ordered Sn0.25Si0.25Ge0.5 (space group P3m1), biaxially strained by +0.75% in the (0001) plane | PET-OMat-S (machine-learned potential) | E_strained − E_unstrained: 1.150 meV atom⁻¹ | ⟨σ∥⟩ (tension positive): 0.951 GPa
Mg2PtAg (space group P4/mmm), +3.6% shear strain between [100] and [001] | PBEsol (remark: doubtful) | E_strained − E_unstrained: 4.873 meV atom⁻¹
tetragonal ZrO2, +2% strain applied along the [110] axis | PBEsol | E_strained − E_unstrained: 5.545 meV atom⁻¹ | axial stress under uniaxial loading (tensile positive): 8.300 GPa
ordered In0.5Al1.5O3 (space group R32), biaxially strained by +1% in the (0001) plane | PBEsol | E_strained − E_unstrained: 2.755 meV atom⁻¹ | ⟨σ∥⟩ (tension positive): 4.792 GPa
Co3NiSi4 (space group R3), +2.4% strain along [0001], no Poisson relaxation | GFN1-xTB (tight binding) | E_strained − E_unstrained: 3.841 meV atom⁻¹ | axial stress under uniaxial loading (tensile positive): 4.121 GPa
ordered Cd0.25Zn0.75Se (space group P-43m), (001) in-plane biaxial strain of +1.6%, no out-of-plane cell relaxation | MACE-MPA-0 (machine-learned potential) | E_strained − E_unstrained: 4.306 meV atom⁻¹ | ⟨σ∥⟩ (tension positive): 1.643 GPa
Mg8S7Se (space group P3m1), +1% uniaxial strain along [0001], other dimensions held | PET-OMat-S (machine-learned potential) | E_strained − E_unstrained: 0.634 meV atom⁻¹ | axial stress under uniaxial loading (tensile positive): 0.870 GPa
Zn5Se2Te3 (space group I-4m2), +3% uniaxial strain along [001], other dimensions held | LDA | E_strained − E_unstrained: 5.530 meV atom⁻¹ | axial stress under uniaxial loading (tensile positive): 2.279 GPa
tetragonal Cu2HgI4, biaxially strained by +1.2% in the (100) plane | MACE-MPA-0 (machine-learned potential) | E_strained − E_unstrained: 0.599 meV atom⁻¹ | ⟨σ∥⟩ (tension positive): 0.224 GPa
ordered Cd0.375Zn0.625S (space group P3m1), +3% strain applied along the [1-100] axis | PBEsol | E_strained − E_unstrained: 3.918 meV atom⁻¹ | axial stress under uniaxial loading (tensile positive): 2.123 GPa
GaAlN2 (space group P3m1), +1.5% biaxial strain in the (0001) plane | PET-OMat-S (machine-learned potential) | E_strained − E_unstrained: 6.490 meV atom⁻¹ | ⟨σ∥⟩ (tension positive): 6.022 GPa
InGa2P3 (space group Cm), +2.25% uniaxial strain along [100], other dimensions held | PET-MAD-S 1.6 (machine-learned potential) | E_strained − E_unstrained: 4.652 meV atom⁻¹ | axial stress under uniaxial loading (tensile positive): 2.980 GPa
ordered WS0.5Se1.5 (space group P3m1), -0.75% strain applied along the [1-100] axis | GFN1-xTB (tight binding) | E_strained − E_unstrained: 0.600 meV atom⁻¹ | axial stress under uniaxial loading (tensile positive): -1.420 GPa
w-BN, biaxially strained by -1.2% in the (0001) plane | PBE | E_strained − E_unstrained: 6.464 meV atom⁻¹ | ⟨σ∥⟩ (tension positive): -13.35 GPa
Pb2AlNbO6 (space group P4/mmm), (001) in-plane biaxial strain of +2%, no out-of-plane cell relaxation | PBEsol | E_strained − E_unstrained: 13.15 meV atom⁻¹ | ⟨σ∥⟩ (tension positive): 8.157 GPa
TaNbVN3 (space group P3m1), +1% strain applied along the [1-100] axis | PET-OMAD-S (machine-learned potential) | E_strained − E_unstrained: 1.555 meV atom⁻¹ | axial stress under uniaxial loading (tensile positive): 4.900 GPa
ordered ZnSn0.5Ge0.5O3 (space group R3), (0001) in-plane biaxial strain of +1.6%, no out-of-plane cell relaxation | rigid-ion Morse (force field) | E_strained − E_unstrained: 7.684 meV atom⁻¹ | ⟨σ∥⟩ (tension positive): 7.270 GPa
RuNiGe2 (space group P21), -1.6% biaxial strain in the (010) plane | PET-OMat-S (machine-learned potential) | E_strained − E_unstrained: 4.224 meV atom⁻¹ | ⟨σ∥⟩ (tension positive): -3.041 GPa
3R-MoS2 (space group R3m), -1% strain applied along the [0001] axis | PBE+D3(BJ) | E_strained − E_unstrained: 0.453 meV atom⁻¹ | axial stress under uniaxial loading (tensile positive): -0.603 GPa
HfSSe (space group P3m1), biaxially strained by -1.2% in the (0001) plane | MACE-MPA-0+D3(BJ) (machine-learned potential) | E_strained − E_unstrained: 3.190 meV atom⁻¹ | ⟨σ∥⟩ (tension positive): -1.918 GPa
MnReS4 (space group P-1), -1.5% strain applied along the [001] axis | PBE+D3(BJ) | E_strained − E_unstrained: 2.748 meV atom⁻¹ | axial stress under uniaxial loading (tensile positive): -3.319 GPa
SiO2 (space group I4/mmm), -3% strain along [100], no Poisson relaxation | Vashishta (force field) | E_strained − E_unstrained: 2.864 meV atom⁻¹ | axial stress under uniaxial loading (tensile positive): -1.540 GPa
ordered Cd0.5Zn0.5S0.75Se0.25 (space group P3m1), +3.6% strain along [1-100], no Poisson relaxation | PET-OMat-S (machine-learned potential) | E_strained − E_unstrained: 7.575 meV atom⁻¹ | axial stress under uniaxial loading (tensile positive): 2.721 GPa
Cd3Be3SSe5 (space group P3m1), biaxially strained by -1.5% in the (0001) plane | PET-MAD-S 1.6+D3(BJ) (machine-learned potential) | E_strained − E_unstrained: 3.268 meV atom⁻¹ | ⟨σ∥⟩ (tension positive): -1.659 GPa
VO2(R), biaxially strained by +0.8% in the (100) plane | SevenNet-0 (machine-learned potential) | E_strained − E_unstrained: 1.937 meV atom⁻¹ | ⟨σ∥⟩ (tension positive): 0.958 GPa
Cd2HgSTe2 (space group Imm2), +0.8% strain applied along the [001] axis | Stillinger-Weber (force field) | E_strained − E_unstrained: 0.259 meV atom⁻¹ | axial stress under uniaxial loading (tensile positive): 0.343 GPa
Ba2SrTi3O9 (space group Pmm2), +1% strain applied along the [100] axis | SevenNet-l3i5+D3(BJ) (machine-learned potential) | E_strained − E_unstrained: 0.823 meV atom⁻¹ | axial stress under uniaxial loading (tensile positive): 2.070 GPa
ScCu2GaO4 (space group P-3m1), -1.5% biaxial strain in the (0001) plane | PBEsol | E_strained − E_unstrained: 4.482 meV atom⁻¹ | ⟨σ∥⟩ (tension positive): -3.848 GPa
SrCu2Sb2 (space group P4/nmm), -0.5% biaxial strain in the (001) plane | PET-OMAD-S (machine-learned potential) | E_strained − E_unstrained: 0.336 meV atom⁻¹ | ⟨σ∥⟩ (tension positive): -0.507 GPa
β-NaS (space group P63/mmc), +3% biaxial strain in the (11-20) plane | PET-MAD-S 1.6 (machine-learned potential) | E_strained − E_unstrained: 6.700 meV atom⁻¹ | ⟨σ∥⟩ (tension positive): 1.536 GPa
Y2Sc2InN5 (space group I4/mmm), -2.4% biaxial strain in the (001) plane | PBEsol | E_strained − E_unstrained: 18.92 meV atom⁻¹ | ⟨σ∥⟩ (tension positive): -10.31 GPa
cubic perovskite CsHgF3 (space group Pm-3m), +1% biaxial strain in the (001) plane | PET-MAD-S 1.6 (machine-learned potential) | E_strained − E_unstrained: 1.098 meV atom⁻¹ | ⟨σ∥⟩ (tension positive): 0.894 GPa